First-principles data

## W_3/m-HfO2(-111) with 2.3 terminal OH/nm² and 2.3 bridging OH/nm², lowest-energy non-flat-lying structure
r²SCAN+rVV10 results
shortest intracluster W–W distance: 2.22 Å
shortest distance to a surface O atom: 2.09 Å
q_B(cluster): 0.67 e
Σm_Hirshfeld over the cluster atoms (spin only): 0.0 μ_B
energy to detach the cluster from the support with its shape held frozen (positive if bound): 5.01 eV

## W3 cluster adsorbed on clean NiAl(110), lowest-energy flat-lying configuration
r²SCAN+rVV10 results
shortest intracluster W–W distance: 2.37 Å
shortest distance to a surface Ni atom: 2.50 Å
q_B(cluster): -0.48 e
Σm_Hirshfeld over the cluster atoms (spin only): 0.0 μ_B
energy to detach the cluster from the support with its shape held frozen (positive if bound): 9.31 eV